DFT results

wurtzite-structure AlN containing 16.7 at.% calcium and 16.7 at.% titanium relative to total cations, (0001) film, in-plane biaxial strain +3%, a single quasi-random Al32Ca8Ti8N48 configuration, best (lowest) unconstrained path found for reversing P in 48 f.u. by HSE06 on r²SCAN+rVV10 geometries (remark: not checked against measurements) -> activation barrier for ferroelectric switching 38.0 meV per formula unit
anion-substituted WZ Al0.67Sc0.33N ([P] = 2.08% of anions), zero stress, one Al32Sc16PN47 SQS supercell, coherent switching path through the planar layered-hexagonal structure by HSE06 on r²SCAN+rVV10 geometries (remark: not checked against measurements) -> activation barrier for ferroelectric switching 115.8 meV per formula unit
HfO2:(Sc,Mo) in the polar Pca2₁ phase, on 12.5% and 6.25% of cation sites respectively, unstressed, one Hf26Sc4Mo2O64 SQS, +P to −P along the lowest unconstrained path located, 32 f.u. switched by DFT (r2SCAN) (remark: not checked against measurements; the saddle is unconfirmed) -> activation barrier for ferroelectric switching 35.1 meV per formula unit
wurtzite-structure AlN containing 4.17 at.% strontium and 4.17 at.% hafnium relative to total cations, zero stress, one Al44Sr2Hf2N48 SQS supercell, coherent switching path through the planar layered-hexagonal structure by DFT (PBEsol) (remark: not checked against measurements) -> activation barrier for ferroelectric switching 200.1 meV per formula unit, energy difference between the reversed and initial states at fixed dopant positions 11.7 meV per formula unit, Ps along c (ΔP/2) 127.3 μC cm⁻²
wurtzite-type Al0.75Sc0.25N containing Si at 6.25% of cation sites and charge-balancing cation vacancies at 2.08% of cation sites, (0001) film, in-plane biaxial strain 0%, a single quasi-random Al32Sc12Si3N48 configuration, best (lowest) unconstrained path found for reversing P in 48 f.u. by r²SCAN+rVV10 (remark: not checked against measurements) -> activation barrier for ferroelectric switching 71.2 meV per formula unit
wurtzite-structure AlN containing 2.08 at.% lithium and 4.17 at.% silicon relative to total cations, zero stress, one Al45Si2LiN48 SQS supercell, coherent switching path through the planar layered-hexagonal structure by DFT (PBEsol) (remark: not checked against measurements) -> activation barrier for ferroelectric switching 190.0 meV per formula unit, energy difference between the reversed and initial states at fixed dopant positions -0.4 meV per formula unit, Ps along c (ΔP/2) 134.1 μC cm⁻²
polar orthorhombic Hf0.5Zr0.5O2 (space group 29) with cation-site Al at 6.25% and compensating O vacancies on 1.56% of the O sublattice, ε = +1% (biaxial), (001) film, Hf15Zr15Al2O63 SQS supercell, uniform P reversal, spacer and polar layers trading places by HSE06 on r²SCAN+rVV10 geometries (remark: not checked against measurements; may be too low, as this method's own top may lie elsewhere) -> activation barrier for ferroelectric switching 11.7 meV per formula unit
wurtzite-type Al0.75Sc0.25N containing Zr at 6.25% of cation sites and charge-balancing cation vacancies at 2.08% of cation sites, (0001) film, in-plane biaxial strain +1%, a single quasi-random Al32Sc12Zr3N48 configuration, best (lowest) unconstrained path found for reversing P in 48 f.u. by DFT (LDA) (remark: not checked against measurements) -> activation barrier for ferroelectric switching 42.0 meV per formula unit
substoichiometric polar Pca2_1 HfO2 with uncompensated oxygen vacancies occupying 3.12% of the O sublattice, (001) orientation, -2% equibiaxial strain, Hf32O62 simulation cell, homogeneous P reversal via polar/spacer layer role exchange by r²SCAN+rVV10 (remark: not checked against measurements) -> activation barrier for ferroelectric switching 83.1 meV per formula unit, energy difference between the reversed and initial states at fixed dopant positions 11.1 meV per formula unit, Ps along c (ΔP/2) 60.5 μC cm⁻²
polar orthorhombic Hf0.5Zr0.5O2 (space group 29) with cation-site Be at 3.12% and compensating O vacancies on 1.56% of the O sublattice, ε = -2% (biaxial), (001) film, Zr16Hf15BeO63 SQS supercell, uniform P reversal, spacer and polar layers trading places by DFT (r2SCAN) (remark: not checked against measurements) -> activation barrier for ferroelectric switching 58.3 meV per formula unit, energy difference between the reversed and initial states at fixed dopant positions 13.1 meV per formula unit, Ps along c (ΔP/2) 52.0 μC cm⁻²
anion-doped polar o-HfO2 with 3.12% of the anion sites occupied by N and 1.56% of the O sites vacant as charge compensation, (111) film, +2% biaxial strain, Hf32O61N2 supercell, uniform polarization reversal via the tetragonal phase by HSE06 on r²SCAN+rVV10 geometries (remark: not checked against measurements; the tetragonal structure is distorted) -> activation barrier for ferroelectric switching 47.5 meV per formula unit
wurtzite-structure AlN containing 16.7 at.% calcium and 16.7 at.% hafnium relative to total cations, (0001) film, in-plane biaxial strain -1%, a single quasi-random Al32Ca8Hf8N48 configuration, best (lowest) unconstrained path found for reversing P in 48 f.u. by HSE06 on r²SCAN+rVV10 geometries (remark: not checked against measurements) -> activation barrier for ferroelectric switching 37.6 meV per formula unit
wurtzite-structure GaN containing 16.7 at.% zinc and 16.7 at.% titanium relative to total cations, (0001) film, in-plane biaxial strain 0%, a single quasi-random Ga32Zn8Ti8N48 configuration, best (lowest) unconstrained path found for reversing P in 48 f.u. by HSE06 on r²SCAN+rVV10 geometries (remark: not checked against measurements) -> activation barrier for ferroelectric switching 90.8 meV per formula unit
polar orthorhombic (Pca21) HfO2 with Sr on 3.12% of the cation sites, compensating vacancies on 1.56% of the O sites and uncompensated vacancies on 3.12% of the O sites, stress-free, one quasi-random Hf31SrO61 cell, uniform polarization reversal through the tetragonal structure by r²SCAN+rVV10 (remark: not checked against measurements) -> activation barrier for ferroelectric switching 72.3 meV per formula unit, energy difference between the reversed and initial states at fixed dopant positions 42.3 meV per formula unit, Ps along c (ΔP/2) 48.4 μC cm⁻²
polar orthorhombic (Pca21) ZrO2 with uncompensated vacancies on 1.56% of the O sites, (111) film at 0% biaxial strain, Zr32O63 cell, lowest unconstrained path found for polarization reversal in 32 formula units by HSE06 on r²SCAN+rVV10 geometries (remark: not checked against measurements; a path that begins at a vacancy wasn't tried) -> activation barrier for ferroelectric switching 38.5 meV per formula unit
polar o-ZrO2 with 6.25% of the cations replaced by Sn, film orientation (111), biaxial strain +2%, one Zr30Sn2O64 SQS, switching path: uniform, via Pbcm, oxygen through the cation planes by DFT (LDA) (remark: not checked against measurements) -> activation barrier for ferroelectric switching 156.8 meV per formula unit, energy difference between the reversed and initial states at fixed dopant positions 4.7 meV per formula unit, Ps along c (ΔP/2) 72.0 μC cm⁻²
polar orthorhombic ZrO2 (space group 29) with cation-site Nd at 6.25% and compensating O vacancies on 1.56% of the O sublattice, (111) film, in-plane biaxial strain +2%, a single quasi-random Zr30Nd2O63 configuration, best (lowest) unconstrained path found for reversing P in 32 f.u. by HSE06 on r²SCAN+rVV10 geometries (remark: not checked against measurements; the saddle is unconfirmed; its saddle is one of uniform reversal) -> activation barrier for ferroelectric switching 22.7 meV per formula unit
BeO (wurtzite), Zn content 16.7% of cation sites, unstressed, one Be40Zn8O48 SQS, +P to −P along the lowest unconstrained path located, 48 f.u. switched by DFT (r2SCAN) (remark: not checked against measurements) -> activation barrier for ferroelectric switching 55.9 meV per formula unit
polar orthorhombic (Pca21) HfO2 with Gd on 6.25% of the cation sites and compensating vacancies on 1.56% of the O sites, (111) film at +2% biaxial strain, one quasi-random Hf30Gd2O63 cell, uniform polarization reversal through the tetragonal structure by DFT (r2SCAN) (remark: not checked against measurements; the tetragonal structure is no minimum here, so the path may pass by others) -> activation barrier for ferroelectric switching 52.5 meV per formula unit, energy difference between the reversed and initial states at fixed dopant positions 18.3 meV per formula unit, Ps along c (ΔP/2) 41.2 μC cm⁻²
Pca2_1 Hf0.5Zr0.5O2:Sr with 3.12% Sr on the cation sublattice and 1.56% compensating plus 1.56% uncompensated V_O on the O sublattice, fully relaxed at zero stress, one Zr16Hf15SrO62 special quasirandom structure, uniform switching path that exchanges the polar and spacer layers by DFT (LDA) (remark: not checked against measurements) -> activation barrier for ferroelectric switching 49.5 meV per formula unit, energy difference between the reversed and initial states at fixed dopant positions 25.6 meV per formula unit, Ps along c (ΔP/2) 50.4 μC cm⁻²
wurtzite-structure GaN containing 12.5 at.% magnesium and 12.5 at.% germanium relative to total cations, unstressed, one Ga36Mg6Ge6N48 SQS, +P to −P along the lowest unconstrained path located, 48 f.u. switched by DFT (LDA) (remark: not checked against measurements) -> activation barrier for ferroelectric switching 104.6 meV per formula unit
polar orthorhombic (Pca21) HfO2 with Sc on 6.25% of the cation sites and W on 3.12% of the cation sites, stress-free, one quasi-random Hf29Sc2WO64 cell, uniform polarization reversal through the tetragonal structure by r²SCAN+rVV10 (remark: not checked against measurements) -> activation barrier for ferroelectric switching 75.2 meV per formula unit, energy difference between the reversed and initial states at fixed dopant positions -2.3 meV per formula unit, Ps along c (ΔP/2) 53.9 μC cm⁻²
Zn0.67Mg0.33O (wurtzite), Ca content 8.33% of cation sites, unstressed, one Zn28Mg16Ca4O48 SQS, +P to −P along the lowest unconstrained path located, 48 f.u. switched by DFT (LDA) (remark: not checked against measurements; its saddle is one of uniform reversal) -> activation barrier for ferroelectric switching 40.0 meV per formula unit
noncentrosymmetric orthorhombic Pca2₁ polymorph of ZrO2, (011)-oriented film at +3% biaxial strain, lowest unconstrained polarization-switching path found for 32 formula units by DFT (LDA) (remark: not checked against measurements; the path passes a structure below both polar states) -> activation barrier for ferroelectric switching 17.0 meV per formula unit
wurtzite GaN with Mg on 4.17% of the cation sites and Sn on 4.17% of the cation sites, stress-free, one quasi-random Ga44Mg2Sn2N48 cell, lowest unconstrained path found for polarization reversal in 48 formula units by HSE06 on r²SCAN+rVV10 geometries (remark: not checked against measurements) -> activation barrier for ferroelectric switching 104.3 meV per formula unit
wurtzite-structure GaN containing 4.17 at.% beryllium and 4.17 at.% hafnium relative to total cations, unstressed, one Ga44Be2Hf2N48 SQS, +P to −P along the lowest unconstrained path located, 48 f.u. switched by r²SCAN+rVV10 (remark: not checked against measurements) -> activation barrier for ferroelectric switching 114.6 meV per formula unit
wurtzite AlN with Be on 12.5% of the cation sites and Ge on 12.5% of the cation sites, stress-free, one quasi-random Al36Be6Ge6N48 cell, lowest unconstrained path found for polarization reversal in 48 formula units by DFT (PBEsol) (remark: not checked against measurements) -> activation barrier for ferroelectric switching 80.1 meV per formula unit
polar orthorhombic (Pca21) Hf0.5Zr0.5O2 with Sr on 3.12% of the cation sites and compensating vacancies on 1.56% of the O sites, (001) film at +1% biaxial strain, one quasi-random Zr16Hf15SrO63 cell, uniform polarization reversal through the tetragonal structure by DFT (r2SCAN) (remark: not checked against measurements) -> activation barrier for ferroelectric switching 54.0 meV per formula unit, energy difference between the reversed and initial states at fixed dopant positions 24.3 meV per formula unit, Ps along c (ΔP/2) 43.2 μC cm⁻²
polar orthorhombic ZrO2 (space group 29) with cation-site Zn at 3.12% and compensating O vacancies on 1.56% of the O sublattice, ε = 0% (biaxial), (001) film, Zr31ZnO63 SQS supercell, uniform P reversal, spacer and polar layers trading places by r²SCAN+rVV10 (remark: not checked against measurements) -> activation barrier for ferroelectric switching 39.2 meV per formula unit, energy difference between the reversed and initial states at fixed dopant positions 18.3 meV per formula unit, Ps along c (ΔP/2) 49.9 μC cm⁻²
wurtzite ZnS with Mg on 8.33% of the cation sites, stress-free, one quasi-random Zn44Mg4S48 cell, lowest unconstrained path found for polarization reversal in 48 formula units by HSE06 on r²SCAN+rVV10 geometries (remark: not checked against measurements) -> activation barrier for ferroelectric switching 69.8 meV per formula unit
wurtzite-structure GaN containing 16.7 at.% calcium and 16.7 at.% titanium relative to total cations, (0001) film, in-plane biaxial strain +2%, a single quasi-random Ga32Ca8Ti8N48 configuration, best (lowest) unconstrained path found for reversing P in 48 f.u. by DFT (r2SCAN) (remark: not checked against measurements) -> activation barrier for ferroelectric switching 70.7 meV per formula unit
wurtzite-structure GaN containing 8.33 at.% calcium and 4.17 at.% niobium relative to total cations, unstressed, one Ga42Ca4Nb2N48 SQS, +P to −P along the lowest unconstrained path located, 48 f.u. switched by DFT (PBEsol) (remark: not checked against measurements) -> activation barrier for ferroelectric switching 91.1 meV per formula unit